Calculated properties

F2 Rb1 [I4/mmm, #139] was studied in GGA-PBEsol, where its volume equals 18.5 Å³ per atom. Al4 Hf1 V2 [I4/mmm, #139] was studied in r²SCAN, where its volume equals 15.5 Å³ per atom.